## a Si vacancy near the interface of SiO2 on relaxed Si0.25Ge0.75(001), 2.4 Å into the Si0.25Ge0.75 from interface 1, at a site bonded to 2 Ge + 2 Si
r²SCAN results
remark: one site in one model; one charge is only metastable; the defect moves or rebonds away from this site; its rebonding leaves an atom further out short of a bond; not converged with the cell's size; the same calculation in HSE06 missed its lab check
thermodynamic charge transition level ε(-3/-4) referenced to the Si0.25Ge0.75 valence band maximum: 0.65 eV